First-principles data

Formula; Symmetry; System; Method; Remark; Result
rhombohedral V2Sr3O8; R-3m; Sr-site Rh (Rh_Sr) (10-fold site), 1-in-6 replacement; DSH; doubtful: differences from other cells or methods may come from unequal k-meshes, smearings or other settings; largest atomic spin magnetic moment 2.409 μB
EuCl2; Pnma; -; r2SCAN meta-GGA; -; largest atomic spin magnetic moment 6.601 μB
orthorhombic ordered MgMnTe0.5Se1.5; Fmm2; -; CAM-B3LYP; not the ground state; largest atomic spin magnetic moment 4.481 μB
trirutile VTa2O6; -; -; r2SCAN-L; not the ground state; largest atomic spin magnetic moment 2.400 μB
RbKMn2F6; I-42m; -; DFT (PBEsol); not the ground state; "largest atomic spin magnetic moment 4.563 μB; magnetocrystalline anisotropy K per atom (K > 0 for an easy axis) 0.000 meV per atom; E_MCA/V (easy axis positive) 0.000 MJ/m³; local orbital moment on the most magnetic species 0.000 μB; formation energy referenced to the I4/mcm phases of KMnF3 and RbMnF3 1.793 meV per atom"
CsTbS2; R-3m; (11-20) surface, 6.1 Å film; DFT (PBEsol); -; largest atomic spin magnetic moment 5.893 μB
clinopyroxene MgGeO3; C2/c; Mo substituting for Ge, 1 in 8; DFT (PBEsol); doubtful: two programs disagree under PBEsol; largest atomic spin magnetic moment 0.922 μB
tetragonal ZrBaO3; I4/mcm; O-site C (C_O) (6-fold site), doped with 4.17% carbon; r2SCAN meta-GGA; doubtful; largest atomic spin magnetic moment 1.168 μB
monoclinic TiCl3; C2/c; -; r2SCAN+D3(BJ); -; largest atomic spin magnetic moment 0.826 μB
tetragonal CuNiWTi; P4mm; -; SOGGA; -; largest atomic spin magnetic moment 0.000 μB
monoclinic ErNaCl4 (001); P2/c; 10.2 Å thin film; PBEsol+SOC; -; "largest atomic spin magnetic moment 2.675 μB; maximum absolute local orbital moment 3.352 μB"
beta-MgMoO4; C2/m; Ge substituting for O (site 2 of 5), 1 in 32; HSEsol; doubtful: differences from other cells or methods may come from unequal k-meshes, smearings or other settings; largest atomic spin magnetic moment 0.438 μB